Simulation summary

Crystal, Case, Theory, Remark, Result
interface between Sc3In and SiGe (110), -, r2SCAN, -, γ_int -0.30 J m-2
TmOI (001) [P4/nmm] covered by Cr2AlC (0001) [P63/mmc], -, r2SCAN+rVV10, -, closest atomic contact across the interface 2.65 Å; interface dipole barrier 1.69 eV
SiSe2 (010) [Ibam] covered by RuP2 (101) [Pnnm], -, r2SCAN+rVV10, -, separation work 0.60 J m-2; closest atomic contact across the interface 2.53 Å; interface dipole barrier 0.65 eV
ErSb (100) [Fm-3m] covered by TiIr3 (100) [Pm-3m], -, r2SCAN+rVV10, -, separation work 3.12 J m-2; closest atomic contact across the interface 2.64 Å; work function of TiIr3 minus that of ErSb 1.03 eV
RuAl(110) on SrF2(111) (fluorite structure), -, r2SCAN+rVV10, -, vertical distance across the interface 2.16 Å
1L HfS2 on a ZrSiTe electrode, -, r2SCAN+rVV10, -, work per unit area to rigidly separate the interface 0.258 J m-2; out-of-plane spacing between the 2D layer and the electrode 3.463 Å; work function Φ of the contact 4.912 eV; sheet-induced vacuum level shift 0.263 eV
interface between Bi and BP (110), -, r2SCAN with HSE06 band edges, this method failed a lab check: a barrier's change between two contacts on one III–V crystal; this method failed a lab check: a barrier's change between two nitrides or other such compounds on Si or Ge, n-SBH 1.37 eV; p-SBH 0.57 eV
R32 Ni3Se2(10-11) on Pnma Sb2S3(100), -, r2SCAN+rVV10, -, closest atomic contact across the interface 2.25 Å; interface dipole barrier 0.15 eV
SrMg2Sb2 (10-11) [P-3m1] covered by Ti2N (111) [P42/mnm], -, r2SCAN+rVV10, -, closest atomic contact across the interface 2.16 Å; interface dipole barrier 1.54 eV
ZrO2 (111) [Fm-3m] covered by InPS4 (100) [I-4], -, r2SCAN+rVV10, -, separation work 0.33 J m-2; closest atomic contact across the interface 2.03 Å; interface dipole barrier 0.88 eV
KTaO3/LaAl0.5Ga0.5O3 heterostructure on LaGaO3(001), -, a dielectric-dependent hybrid + spin-orbit coupling, this method failed a lab check: barrier for electrons, conduction band offset (LaAl0.5Ga0.5O3 relative to KTaO3) 2.040 eV
amorphous SiO2/largely crystalline HfO2 with a mixed oxide layer of 75% Pb and 25% Th, -, r2SCAN, a learned potential made the glass, threshold voltage shift -0.705 V; added thickness 3.137 Å; formation energy E_f per cation (crystalline oxide reference) -0.159 eV
CaHBr (001) [P4/nmm] covered by ErNiSb (100) [F-43m], -, r2SCAN+rVV10, -, separation work 0.48 J m-2; closest atomic contact across the interface 2.42 Å; interface dipole barrier 0.54 eV
interface between AgRe and a-HfO2, -, r2SCAN, a learned potential made the glass, work function Φ of the detached electrode 3.988 eV; unrelaxed Wad 0.698 J m-2
In2O3 (110) [Ia-3] covered by TaB2 (10-11) [P6/mmm], -, r2SCAN+rVV10, -, closest atomic contact across the interface 1.43 Å; interface dipole barrier 0.44 eV
substitutional Bi on the Ge site at the NiGe(101)/Ge(111) interface, 1.79×10¹⁴ cm⁻², HSE06, a coarse k-mesh; an idealized interface; the same calculation in r2SCAN failed its lab check, change in electron barrier height upon doping 0.06 eV
interface between FeW and a-ZrO2, -, r2SCAN, a learned potential made the glass, work function Φ of the detached electrode 4.374 eV; unrelaxed Wad 3.075 J m-2
SrZrO3/BaSnO3 heterostructure on BaSnO3(001), -, a dielectric-dependent hybrid + spin-orbit coupling, -, valence band offset (SrZrO3 relative to BaSnO3) 0.005 eV; calculated bandgap of SrZrO3 5.916 eV; calculated bandgap of BaSnO3 3.031 eV
ZrO2 (11-1) [P21/c] covered by Tl2PtCl6 (100) [Fm-3m], -, r2SCAN+rVV10, -, separation work 0.29 J m-2; closest atomic contact across the interface 2.64 Å; interface dipole barrier 0.07 eV
Rh (001) bonded to IrO2 (110), -, r2SCAN+rVV10, -, ideal work of separation (W_sep) 2.84 J m-2; interfacial work of adhesion (bounded above by 2γ of the metal) 2.84 J m-2; equilibrium contact angle 94 deg; vertical distance across the interface 1.49 Å
Cm ScAl3N4(010) on P63mc MoN(11-20), -, r2SCAN+rVV10, an idealized interface; this method failed its lab check, ion-relaxed inverse interfacial capacitance Ci⁻¹ -0.3 m²/F; relaxed-ion interfacial contribution to the equivalent oxide thickness -0.1 Å
GeTe (100) [Fm-3m] covered by Ni3P (110) [I-4], -, r2SCAN+rVV10, this method failed a lab check: work of separation, separation work 1.47 J m-2
Re (0001) bonded to Y2SiO5 (001), -, r2SCAN+rVV10, -, vertical distance across the interface 1.51 Å
Os(0001) on WSi2(101) (molybdenum disilicide structure), -, r2SCAN+rVV10, this method failed its lab check, ideal work of separation (W_sep) 4.71 J m-2; interfacial work of adhesion (bounded above by 2γ of the metal) 4.71 J m-2; equilibrium contact angle 73 deg